* an extra Co atom in amorphous MgSiO3, charge 0, mean over cells' lowest sites: r²SCAN (remark: this method missed its lab check; a learned potential made the glass) d_min(Co–X), X = any neighbouring atom 1.92 Å
* an extra Co atom in amorphous GeO2, charge +3, mean over cells' lowest sites: r²SCAN (remark: this method missed its lab check; a learned potential made the glass) d_min(Co–X), X = any neighbouring atom 1.79 Å